Simulation summary

GGA-PBEsol gives cristobalite-type BAsO4 (I-4) ((001) plane strained biaxially by -3%) a calculated direct band gap of 4.817 eV.
GGA-PBEsol gives In3Ga2AlP6 (P3m1) (-1.2% biaxial strain in the (0001) plane) a cell volume per atom of 22.4 Å³/atom.
PW91+U gives Mn3NCl3 (Pm-3m) (lattice parameters set to Mg3NCl3 values) a net magnetization of 2.14 μB/atom.
GGA-PBEsol gives MnFe2Al (I4/mmm) (under 3 GPa) a cell volume per atom of 10.8 Å³/atom.
PET-OMat-S (machine-learned potential) gives PdAuSn8 (C222) a polycrystalline shear modulus in the Voigt-Reuss-Hill approximation of 15.66 GPa and a VRH Young's modulus of 42.55 GPa.
r²SCAN predicts that Ba3Cr2O8 (R-3m) (remark: doubtful) has a N(E) within ~0.4 eV of EF of 0.401 states/eV per atom and a spin polarization ratio near the Fermi energy of 100 %.
r²SCAN gives NbW2C3 (P63/mmc) (remark: doubtful: the cells may differ in a second way, such as a distortion that only some of them made, so their differences needn't come from the stated change) a ΔE relative to the P3m1 ordered structure (17% unlike pairs) of -423.0 meV per atom.
PET-OMat-S (machine-learned potential) predicts that Sc3InN4 (P4/mmm) has a polycrystalline shear modulus in the Voigt-Reuss-Hill approximation of 125.0 GPa, a VRH Young's modulus of 305.3 GPa, an elastic stiffness constant C11 of 378.3 GPa, an elastic stiffness constant C12 of 68.49 GPa, an elastic stiffness constant C13 of 112.5 GPa and an elastic stiffness constant C33 of 302.6 GPa.